First-principles data

diffusion of the Al self-interstitial along the coincidence interface of NiAl(110) with N-terminated wurtzite AlN(000-1) (domain-matched at 8:11 surface unit cells, 12.4° twist, AlN carrying strains of 3.7% and -2.7%) was studied in r2SCAN (remark: this method missed its lab check; an idealized interface; the defect's lowest form includes an antisite, and might come apart; a path might leave an antisite behind; may depend on the cell's width), where its migration barrier E$_m$, [001] direction equals 2.76 eV, its lowest-direction migration energy relative to bulk equals 1.55 eV and its migration barrier in the easiest direction minus the bulk's, plus the segregation energy equals -3.73 eV. Vacancy-assisted Mn migration in AlIr in Pm$\bar{3}$m, #221 (replacing iridium, with an iridium-site vacancy as its partner) was studied in RPBE on r2SCAN geometries (remark: not checked against measurements; an upper bound; activation energies built on it missed their lab check), where its migration barrier in all three dimensions equals 4.28 eV and its highest saddle-point energy for solute jumps, relative to the most stable solute–vacancy pair equals 2.61 eV. Within r2SCAN, Zr vacancy (V$_{\mathrm{Zr}}$) diffusion in Si$_2$Zr in Cmcm, #63 (self-diffusion, lattice parameters c < a < b) (remark: not checked against measurements; a lower path may be missing; activation energies built on it missed their lab check) is found to have a migration energy in the (010) plane of 5.25 eV and an upper bound on the migration barrier for three-dimensional diffusion of 5.39 eV. Within RPBE on r2SCAN geometries, vacancy-assisted In migration in NiSi$_2$ in Fm$\bar{3}$m, #225 (replacing silicon, with a silicon-site vacancy as its partner) (remark: not checked against measurements; an upper bound; activation energies built on it missed their lab check) is found to have a migration barrier in all three dimensions of 1.21 eV and a highest saddle-point energy for solute jumps, relative to the most stable solute–vacancy pair of 0.41 eV. diffusion of the Ge interstitial or interstitialcy along the Σ5 (310)[001] symmetric tilt grain boundary in diamond-cubic Si (charge 0) was studied in PBEsol (remark: not checked against measurements; a filled level lies in the conduction band, so the defect's own charge may not be the cell's), where its migration barrier E$_m$, [001] direction equals 0.71 eV, its lowest-direction migration energy relative to bulk equals 0.20 eV and its migration barrier in the easiest direction minus the bulk's, plus the segregation energy equals -0.99 eV. Vacancy-assisted Sc migration in MoN in Pnma, #62 (substituting for Mo, with an Mo vacancy partner, cell setting b < c < a) was studied in RPBE on r2SCAN geometries (remark: not checked against measurements; the perfect host can distort, which makes this less sure; a structure wasn't relaxed in its final electronic state; activation energies built on it missed their lab check), where its migration energy in the (100) plane equals 2.86 eV, its upper bound on the migration barrier for three-dimensional diffusion equals 3.33 eV and its highest saddle-point energy for solute jumps, relative to the most stable solute–vacancy pair equals 2.06 eV. diffusion of the Ta vacancy along the (10$\bar{1}$1) twin boundary in WC-type TaN was studied in r2SCAN (remark: not checked against measurements), where its migration barrier E$_m$, [1$\bar{2}$10] direction equals 2.22 eV, its migration barrier E$_m$, [10$\bar{1}$$\bar{2}$] direction equals 3.93 eV, its lowest-direction migration energy relative to bulk equals 0.16 eV and its migration barrier in the easiest direction minus the bulk's, plus the segregation energy equals -0.91 eV. Sc migration by the vacancy mechanism in TaC in Fm-3m (on Ta's site, paired with a vacancy of Ta) was studied in r2SCAN (remark: not checked against measurements; a saddle isn't fully relaxed; activation energies built on it missed their lab check), where its migration barrier in all three dimensions equals 5.58 eV and its highest saddle-point energy for solute jumps, relative to the most stable solute–vacancy pair equals 4.79 eV. Within r2SCAN, Rh migration by the interstitial mechanism in NbB2 in P6/mmm (remark: not checked against measurements; the ideal crystal is unstable in this method) is found to have a migration energy in the (001) plane of 3.52 eV, an upper bound on the migration barrier for three-dimensional diffusion of 3.76 eV, a solution energy at the highest saddle point, relative to bulk Rh of 9.39 eV, an energy of the true interstitial relative to the lowest-energy configuration, in which it occupies a host site of 3.44 eV and an interstitial migration energy E$_m$ along a path that never takes a substitutional site of 0.14 eV. Within r2SCAN, Li interstitial migration in B$_2$Ti in P6/mmm, #191 (remark: not checked against measurements) is found to have a migration energy in the (001) plane of 0.35 eV and a migration barrier in all three dimensions of 1.79 eV. Cd migration by the interstitial mechanism in ZrB2 in P6/mmm was studied in RPBE on r2SCAN geometries (remark: not checked against measurements; a lower path may be missing), where its activation energy for migration in the [001] direction equals 4.73 eV, its upper bound on the migration barrier for three-dimensional diffusion equals 4.76 eV and its interstitial migration energy E$_m$ along a path that never takes a substitutional site equals 0.21 eV. Vacancy-assisted Ge migration in AlRh in Pm$\bar{3}$m, #221 (replacing aluminum, with an aluminum-site vacancy as its partner) was studied in optB86b-vdW on r2SCAN geometries (remark: not checked against measurements; an upper bound; activation energies built on it missed their lab check), where its migration barrier in all three dimensions equals 2.08 eV and its highest saddle-point energy for solute jumps, relative to the most stable solute–vacancy pair equals 1.57 eV. Within PBEsol on r2SCAN geometries, vacancy-assisted Sn migration in CHf in Fm$\bar{3}$m, #225 (replacing hafnium, with a hafnium-site vacancy as its partner) (remark: not checked against measurements; a lower resting form isn't counted; a lower path may be missing; activation energies built on it missed their lab check) is found to have a migration barrier in all three dimensions of 5.69 eV and a highest saddle-point energy for solute jumps, relative to the most stable solute–vacancy pair of 2.08 eV. Within PBEsol on r2SCAN geometries, Cr migration by the interstitial mechanism in NbSi2 in P6222 (remark: not checked against measurements) is found to have an activation energy for migration in the [001] direction of 1.67 eV, a migration barrier in all three dimensions of 1.82 eV and a solution energy at the highest saddle point, relative to bulk Cr of 4.48 eV. Within optB86b-vdW on r2SCAN geometries, Na migration by the vacancy mechanism in MoC in P-6m2 (on Mo's site, paired with a vacancy of Mo) (remark: not checked against measurements; activation energies built on it missed their lab check) is found to have a migration energy in the (001) plane of 3.42 eV, an upper bound on the migration barrier for three-dimensional diffusion of 3.85 eV and a highest saddle-point energy for solute jumps, relative to the most stable solute–vacancy pair of 1.36 eV. diffusion of the pair of substitutional Al and a vacancy on Ni sites along the (011) twin boundary in MnP-type NiSi was studied in RPBE (remark: not checked against measurements; a path might leave an antisite behind), where its migration barrier E$_m$, [100] direction equals 1.91 eV, its migration barrier E$_m$, [01$\bar{1}$] direction equals 1.94 eV, its lowest-direction migration energy relative to bulk equals -0.05 eV and its migration barrier in the easiest direction minus the bulk's, plus the segregation energy equals -0.67 eV. Vacancy-assisted Zr migration in AlRu in Pm$\bar{3}$m, #221 (starting from Zr_Ru + V_Ru, lowest-energy pair with Zr moved to the Al site) was studied in optB86b-vdW on r2SCAN geometries (remark: not checked against measurements; an upper bound; activation energies built on it missed their lab check), where its migration barrier in all three dimensions equals 2.44 eV and its highest saddle-point energy for solute jumps, relative to the most stable solute–vacancy pair equals 1.52 eV. Mn migration by the vacancy mechanism in W in Im-3m (path: the lowest for long-range travel, on W's site, paired with a vacancy of W) was studied in r2SCAN, where its barrier height for migration equals 1.94 eV. diffusion of the pair of substitutional Ge and a vacancy on Si sites along the (211) twin boundary in C11b WSi2 was studied in RPBE (remark: not checked against measurements), where its migration barrier E$_m$, [1$\bar{2}$0] direction equals 1.65 eV, its migration barrier E$_m$, [21$\bar{5}$] direction equals 1.65 eV and its lowest-direction migration energy relative to bulk equals 0.90 eV. Vacancy-assisted vanadium migration in AlNi in Pm$\bar{3}$m, #221 (replacing nickel, with a nickel-site vacancy as its partner) was studied in r2SCAN (remark: not checked against measurements; an upper bound; activation energies built on it missed their lab check), where its migration barrier in all three dimensions equals 2.90 eV and its highest saddle-point energy for solute jumps, relative to the most stable solute–vacancy pair equals 2.46 eV. Vacancy-assisted Zr migration in Al$_3$Ni$_2$ in P$\bar{3}$m1, #164 (replacing nickel, with a nickel-site vacancy as its partner) was studied in r2SCAN (remark: not checked against measurements; an upper bound; activation energies built on it missed their lab check), where its migration energy in the (001) plane equals 2.59 eV, its upper bound on the migration barrier for three-dimensional diffusion equals 2.73 eV and its highest saddle-point energy for solute jumps, relative to the most stable solute–vacancy pair equals 1.39 eV. diffusion of the interstitial F in bulk C11b MoSi2 was studied in r2SCAN (remark: not checked against measurements), where its migration energy (E$_m$) equals 0.47 eV. Within RPBE on r2SCAN geometries, Ca migration by the vacancy mechanism in ZrN in Fm-3m (on Zr's site, paired with a vacancy of Zr) (remark: not checked against measurements; activation energies built on it missed their lab check) is found to have a migration barrier in all three dimensions of 4.15 eV and a highest saddle-point energy for solute jumps, relative to the most stable solute–vacancy pair of 3.08 eV. V migration by the interstitial mechanism in α-Al2O3 in R-3c (path: the lowest for long-range travel along one line, charge +2) was studied in r2SCAN (remark: not checked against measurements), where its barrier height for migration equals 3.45 eV and its ΔV$_m$ (> 0 if the migration barrier rises under compression) equals 7.3 Å³. Vacancy-assisted Ni migration in RuSi in Pm$\bar{3}$m, #221 (replacing ruthenium, with a ruthenium-site vacancy as its partner) was studied in r2SCAN (remark: not checked against measurements; an upper bound; activation energies built on it missed their lab check), where its migration barrier in all three dimensions equals 3.70 eV and its highest saddle-point energy for solute jumps, relative to the most stable solute–vacancy pair equals 2.20 eV. In migration by the vacancy mechanism in Os in P63/mmc (on Os's site, paired with a vacancy of Os) was studied in PBEsol on r2SCAN geometries (remark: not checked against measurements), where its migration energy in the (001) plane equals 3.38 eV, its upper bound on the migration barrier for three-dimensional diffusion equals 3.54 eV, its highest saddle-point energy for solute jumps, relative to the most stable solute–vacancy pair equals 1.17 eV and its vacancy–solute binding energy, positive for attraction equals 0.79 eV. diffusion of the pair of substitutional Ag and a vacancy on Al sites in bulk Al3Sc was studied in RPBE (remark: the same calculation in r2SCAN missed its lab check), where its migration energy (E$_m$) equals 0.96 eV. Within r2SCAN, V$_{\mathrm{O}}$-mediated Cl$_{\mathrm{O}}$ diffusion in wurtzite BeO (path: the lowest for long-range travel within one plane, charge +3) (remark: the pair may not be bound; not checked against measurements) is found to have a barrier height for migration of 2.46 eV. Vacancy-assisted Sc migration in Si$_2$Ta in P6$_2$22, #180 (replacing tantalum, with a tantalum-site vacancy as its partner) was studied in PBEsol on r2SCAN geometries (remark: not checked against measurements; an upper bound; activation energies built on it missed their lab check), where its activation energy for migration in the [001] direction equals 5.74 eV, its upper bound on the migration barrier for three-dimensional diffusion equals 5.75 eV and its highest saddle-point energy for solute jumps, relative to the most stable solute–vacancy pair equals 5.74 eV. Within optB86b-vdW on r2SCAN geometries, Be migration by the vacancy mechanism in CoSi2 in Fm-3m (on Si's site, paired with a vacancy of Si) (remark: not checked against measurements; an upper bound; activation energies built on it missed their lab check) is found to have a migration barrier in all three dimensions of 1.48 eV and a highest saddle-point energy for solute jumps, relative to the most stable solute–vacancy pair of 0.96 eV. diffusion of the pair of substitutional Ta and a vacancy on Ti sites in bulk C54 TiSi2 was studied in RPBE (remark: not checked against measurements), where its migration energy (E$_m$) equals 4.71 eV. Within PBEsol on r2SCAN geometries, Nb interstitial migration in B$_2$Hf in P6/mmm, #191 (remark: not checked against measurements) is found to have a migration energy in the (001) plane of 1.50 eV, a migration barrier in all three dimensions of 1.72 eV, an energy of the true interstitial relative to the lowest-energy configuration, in which it occupies a host site of 0.65 eV and an interstitial migration energy E$_m$ along a path that never takes a substitutional site of 0.85 eV.